First-principles data

| Compound | Symmetry | Functional | Static k value | measured |
|---|---|---|---|---|
| chalcopyrite Ga₀.₅Al₀.₅As | - | HSEsol | 11.3 | - |
| ClF₅Sr | No. 2 | PBE0 | 6.2 | - |
| NbO₈TaTi₂ | No. 1 | r2SCAN+U, with HSE06's ε∞ | 23.6 | - |
| Mo₈O₂₆Zr | No. 2 | r2SCAN+rVV10 | 92.0 | - |
| CuHgITe | No. 51 | HSE06+D3 | 10.8 | - |
| BaLa₄O₁₅Ti₄ | No. 158 | r²SCAN | 69.3 | BaLa4O15Ti4 (phase not stated): static permittivity = 46.3 (ceramic, at 5.15 GHz) |
| Ga2AlV3O12 | C2/m | r2SCAN+U | 27.6 | - |
| TiTaO3N | P21/c | r2SCANh | 26.0 | - |
| LaN₂O₄SrTaZr | No. 7 | HSE06 | 61.7 | - |
| B₂MgO₈Si₂ | No. 62 | r²SCAN | 6.9 | - |
| Cu₂Nb₂O₁₂Ti₃ | No. 2 | HSE06 | 16.3 | - |
| GeO₆Ti₂ | No. 58 | r²SCAN | 71.2 | - |
| CaGdMoO₆Ti | No. 4 | r2SCAN+U, with HSE06's ε∞ | 29.6 | - |
| BiTe₂Tl | No. 227 | r2SCAN+rVV10 | 121.6 | - |
| K₂NaO₄P | No. 62 | r²SCAN | 6.7 | - |
| BaMnAlF7 | C2/c | r2SCAN+U, with HSE06's ε∞ | 11.4 | - |
| Hf₂O₇RbTa | No. 62 | r2SCANh | 13.9 | - |
| Ge3SiS8 | C2 | r2SCAN+rVV10 | 6.2 | - |
| F₆NaNb₂O₅Ta | No. 15 | r2SCANh | 17.2 | - |
| BiFe₂O₆Sb | No. 146 | r2SCAN+U, with HSE06's ε∞ | 23.6 | - |
| AlTe₂Tl | No. 122 | HSE06+D3 | 21.2 | - |
| ZnGeAsP | Cc | r2SCANh | 12.4 | - |
| AsGa₃H₃P₃ | No. 36 | HSEsol | 9.2 | - |
| Cr₂Nb₃O₁₂Sc | No. 13 | PBEsol+U | 25.4 | - |